First-principles data

oxygen-vacancy–sulfur complex near the interface of an amorphous HfO2 film on amorphous In2O3, 2.0 Å into the amorphous HfO2 from interface 1 by hybrid DFT (HSE06) (remark: one site in one model; one charge is only metastable; includes a wider rearrangement of the stack; this method missed its lab check) => transition level above valence band of amorphous In2O3 (+2/+1) 3.35 eV, transition level above valence band of amorphous In2O3 (+2/0) 2.55 eV